Compound & Space group & Case & Functional & Energy of formation [eV/atom] \\
\hline
Cd3 In1 K1 O5 & P2/m & - & r2SCAN meta-GGA & -1.46 \\
Fe3 Si1 Zr2 & R-3m & - & r2SCAN meta-GGA & -0.44 \\
Ca1 O4 Sr3 & R-3m & - & r2SCAN+rVV10 & -3.08 \\
Be2 Mg1 Se5 Zn2 & P1 & - & r2SCANh & -1.02 \\
CrReRuP & I-4 & - & r2SCAN meta-GGA & -0.29 \\
Be1 La2 Ni1 O6 & Fm-3m & - & r2SCAN+U & -2.69 \\
LiVF3 & Fddd & - & r2SCAN+rVV10 & -3.06 \\
Ge3 O8 V1 & Pmmm & - & r2SCAN meta-GGA & -2.01 \\
Ba1 C2 O6 Pb1 & P-1 & - & r2SCAN+rVV10 & -1.99 \\
CePtGe & Pnma & - & r2SCAN meta-GGA & -1.16 \\
C2 Mg1 O6 Pb1 & R-3 & - & r2SCANh & -1.86 \\
Sr2ScTaO6 & I4/m & - & GGA-PBE & -3.19 \\
Bi2 Ni4 Ta3 & I4/mmm & - & r2SCAN meta-GGA & -0.08 \\
Al1 In1 Se2 & P-6m2 & - & r2SCAN meta-GGA & -0.74 \\
Ba4 Hf4 Lu2 O15 & P2$_{1}$ & - & HSE06 hybrid DFT & -3.45 \\
Pd3 Sb8 Y4 & P-42m & - & GGA-PBE & -0.80 \\
La4 Mg2 Ru1 Si3 & Immm & NSP calculation & r2SCAN meta-GGA & -0.54 \\
B2 Er1 Ni2 & C2/c & - & GGA-PBE & -0.57 \\
Ca2 S4 Sn1 Sr1 & P2/m & - & r2SCAN+rVV10 & -1.94 \\
Y2ThGeSe3 & Cc & - & r2SCAN+rVV10 & -1.77 \\
orthorhombic bismuth chromite & - & - & r2SCAN+U & -1.82 \\
CuMn2O4 & Imma & - & r2SCAN+rVV10 & -1.72 \\
B5 P1 S2 Se2 & P3m1 & - & r2SCAN+rVV10 & -0.34 \\
Al3 C3 Ho1 & P6$_{3}$/mmc & - & GGA-PBE & -0.30 \\